DFT results

low-cristobalite SiO2 (101) facet terminated by single silanols at 4.9/nm², Sb atom (in C2H6NSb; bonded to N, and to O of the surface) of the adsorbed product of the step O-Sb(NMe2)2* + H → O-Sb(NMe2)* + HNMe2 (earlier: Sb(NMe2)3 binds at O-H and loses NMe2 as HNMe2), at a coverage of 0.61/nm²; r2SCAN on r2SCAN+rVV10 geometries (remark: the product may have lower forms); ground-state partial charge on Sb from Bader analysis 1.16 e; Sb atomic spin moment (ground state) 0.37 μ_B
WC (space group P-6m2), Sb on C's site; r2SCAN; partial charge on antimony from Bader analysis -0.15 e; magnetic moment on the Sb atom 0 μ_B; trace of the relaxation volume tensor 18.8 Å3; closest Sb-W contact 2.42 Å; closest Sb-C contact 2.87 Å